Computed values

Crystal	Symmetry	Method	Calculated smallest direct gap [eV]	Calculated band-gap energy (incl. SOC) [eV]
monoclinic C6H8CdN10S2	P2_1/c	HSE06	5.37	5.35